Simulation summary

Formula & Symmetry & Case & Functional & Remark & Result & expt. \\
\hline
indium metal & Fm$\bar{3}$m & (311) face, 9.7 Å slab & r2SCAN+D4 & - & theoretical E$_{gap}$ 0.0 eV & bulk In (phase not stated): band gap 0 eV (a metal, no gap) \\
LiPd$_7$ & Fm$\bar{3}$m & Cu-for-Li substitution, substitution level 1/4 & r2SCAN & - & lattice parameter a 7.764 Å; mean dopant–neighbour distance over the 12 closest atoms 2.736 Å; relative change in mean atomic volume 0.005 % & - \\
Ni2GeSi & - & (100) film, about 9 Å thick, with Pd for the outermost Ge & PBE+rVV10L & - & vacuum work function 4.9 eV & - \\
AlInO$_3$ & Cm & - & r2SCAN & - & lattice parameter a 12.07 Å; b lattice parameter 3.135 Å; lattice constant c 5.908 Å & - \\
Ge$_3$S$_2$SeSn$_3$Te$_3$ & Cm & (010) face, 12.4 Å slab & PBEsol & - & average nearest-neighbor distance 2.617 Å; film thickness t from the outermost nuclear positions 10.59 Å; minimum nearest-neighbour distance 2.465 Å & - \\
vacancy-ordered double perovskite Cs2SnCl6 & Fm-3m & (111) surface, 6.0 Å film & r2SCAN & - & CBM depth below vacuum 3.6 eV & - \\
Al$_2$AsGa$_2$P$_3$ & Pm & - & MACE-MPA-0+D3(BJ) (machine-learned potential) & - & formation enthalpy -0.5 eV per atom & - \\
zinc-blende gallium mononitride & F$\bar{4}$3m & (110) face, 11.1 Å slab & HSE06@PBE & - & theoretical lowest direct band-gap energy E$_{dir}$ 2.842 eV & bulk GaN (cubic, F-43m): band gap 3.3 eV \\
BrINi & R3m & free-standing 2D crystal, N = 2 layers & LDA & - & maximum local spin moment 0.000 μB & - \\
Au$_3$CuSn$_4$ & C2/m & (100) face, 11.0 Å slab & PBE & - & density of states N(E) averaged over approximately E$_F$ ± 0.2 eV 0.516 states/eV per atom & - \\
BaCsI$_3$ & Pnma & (010) face, 10.5 Å slab & r2SCAN & - & average nearest-neighbor distance 3.466 Å; film thickness t from the outermost nuclear positions 8.997 Å; minimum nearest-neighbour distance 3.305 Å & - \\
MgCu2-type Al$_2$Ca & - & La-for-Ca substitution, 25% La substitution & PBE & - & lattice parameter a 8.048 Å; mean dopant–neighbour distance over the 16 closest atoms 3.376 Å; relative change in mean atomic volume 1.366 % & - \\
calcium difluoride & - & (010)-cut slab, about 7 Å thick, with hydrogen in place of the outermost fluorine & HSEsol & - & theoretical E$_{gap}$ 5.7 eV & - \\
ordered HgS$_{0.5}$Se$_{0.5}$ & P6$_3$mc & - & Stillinger-Weber (force field) & - & frequency of the lowest Γ-point optical mode (negative values denote imaginary frequencies) 32.80 cm-1 & - \\
ordered GaP$_{0.5}$Sb$_{0.5}$ & P$\bar{4}$m2 & - & PBEsol & - & lattice parameter a 4.074 Å; lattice constant c 5.794 Å; ρ 5.044 g/cm^3; average nearest-neighbor distance 2.458 Å; mean Ga–neighbor distance (4 nearest neighbors) 2.503 Å & - \\
NbW3Te8 & Pm & Sn substituting for Nb, 1 in 4 & PBE+D3(BJ) & - & lattice parameter a 6.353 Å; b lattice parameter 3.511 Å; lattice constant c 13.46 Å; mean dopant–neighbour distance over the 8 closest atoms 2.968 Å; relative change in mean atomic volume 1.328 % & - \\
InKS$_2$ & R$\bar{3}$m & (11$\bar{2}$0) face, 3.9 Å slab & PET-MAD-S 1.6 (machine-learned potential) & - & specific surface energy 0.2 J m⁻² & - \\
HfMoO$_8$TiW & Pmmm & - & PBE & - & mean Mo–neighbor distance (6 nearest neighbors) 2.058 Å & - \\
Pt$_2$Si$_3$ & P6$_3$/mmc & (0001) face, 12.0 Å slab & PBEsol & - & vacuum work function 4.4 eV & - \\
3R-MoSSe & R3m & free-standing 2D crystal, N = 2 layers & LDA & - & harmonic mean of the directional hole effective masses 0.974 m_e & - \\
ordered Hf$_{0.5}$Zr$_{0.5}$C & P4/mmm & - & PBEsol & - & lattice parameter a 3.281 Å; lattice constant c 4.639 Å; ρ 9.767 g/cm^3; average nearest-neighbor distance 2.319 Å; minimum nearest-neighbour distance 2.319 Å & - \\
molybdenum dioxydibromide & Cc & - & vdW-DF2 & - & electron effective mass 1.04 m_e & - \\
dibarium silicide & Fm$\bar{3}$m & (111) face, 9.3 Å slab & PBE & doubtful: it includes the strain energy of another functional's geometry & specific surface energy 0.3 J m⁻² & - \\
NiCuAl2 & P4/mmm & - & PBE & - & formation enthalpy -0.5 eV per atom & - \\